DFT results

- W$_6$Ta(10$\bar{1}$0) surface [R$\bar{3}$m]: r2SCAN+D4 work function φ 4.24 eV
- CrInTe$_2$(0001) surface [P$\bar{3}$m1]: DFT (r2SCAN) work function φ 3.93 eV
- Ca5Al2Sb6 [Pbam], (041) surface: DFT (r2SCAN) work function φ 4.22 eV
- TaLuB$_4$(0001) surface [P6/mmm]: DFT (r2SCAN) work function φ 3.45 eV
- In$_3$Pt$_2$Pd$_3$(100) surface [Cmmm]: DFT (r2SCAN) work function φ 4.18 eV
- In$_2$Au$_2$Pd$_5$(001) surface [Cmcm]: DFT (r2SCAN) work function φ 4.72 eV
- Zr5Pb2Te [Cmcm], (010) surface: r2SCAN+rVV10 work function φ 4.44 eV
- AlCa$_3$O(110) surface [Pm$\bar{3}$m]: DFT-PBEsol work function φ 2.45 eV
- hcp Ag(0001) surface: DFT (r2SCAN) work function φ 4.36 eV; vs experimental value: Ag (phase not stated): work function = 4.3 eV (average of many determinations)
- V$_2$NbSi(102) surface [P4$_2$/mmc]: DFT (r2SCAN) work function φ 4.18 eV
- PtWP(210) surface [Pnma]: DFT-PBEsol work function φ 4.74 eV
- Al$_4$Pt$_3$Si$_4$(031) surface [Ibam]: DFT (r2SCAN) work function φ 4.80 eV
- InCoZr(10$\bar{1}$0) surface [P$\bar{6}$2m]: DFT (r2SCAN) work function φ 4.10 eV
- Be$_3$Ni$_4$Si$_2$(0001) surface [R$\bar{3}$m], no spin: DFT-PBEsol work function φ 4.88 eV
- Nb$_3$Ti$_2$Hf(120) surface [Cmmm]: DFT-PBEsol work function φ 3.63 eV
- Cu3Al [C2/m], (221) surface: DFT (r2SCAN) work function φ 4.78 eV
- Tc$_4$MoSi$_3$(001) surface [C2/m]: DFT (r2SCAN) work function φ 4.29 eV
- BaCuSbF [P4/nmm], (114) surface: r2SCAN+rVV10 work function φ 3.52 eV
- WTi$_3$(210) surface [Fm$\bar{3}$m]: DFT (r2SCAN) work function φ 3.77 eV
- Be$_3$Ru(102) surface [Pmmn]: DFT (r2SCAN) work function φ 4.73 eV
- Pt4Zn3Ga [Pmmm], (100) surface: r2SCAN+rVV10 work function φ 4.58 eV
- AlSc$_3$H(111) surface [Pm$\bar{3}$m]: DFT (r2SCAN) work function φ 3.80 eV
- 1T-Ta2CS2 [P-3m1], (0001) surface: DFT (r2SCAN) work function φ 5.56 eV
- Re$_2$VTa(221) surface [Fm$\bar{3}$m]: DFT (r2SCAN) work function φ 4.34 eV
- ScTiOs2 [Fm-3m], (211) surface: DFT-PBEsol work function φ 3.95 eV
- CoMn(210) surface [Pm$\bar{3}$m]: DFT (r2SCAN) work function φ 4.04 eV
- Zr$_3$HfMg$_2$N$_6$(10$\bar{1}$8) surface [P6$_3$/mmc]: DFT (r2SCAN) work function φ 3.51 eV
- GaInPt(110) surface [F$\bar{4}$3m]: DFT (r2SCAN) work function φ 4.43 eV
- InY$_2$B$_2$(11$\bar{2}$0) surface [P$\bar{6}$m2]: DFT (r2SCAN) work function φ 2.78 eV
- Os2B [P63/mmc], (20-21) surface: DFT (r2SCAN) work function φ 5.17 eV
- GaNbSi(100) surface [Fdd2]: DFT (r2SCAN) work function φ 3.96 eV
- Al$_4$NiNdGe$_2$(10$\bar{1}$4) surface [R$\bar{3}$m], no spin: DFT (r2SCAN) work function φ 4.05 eV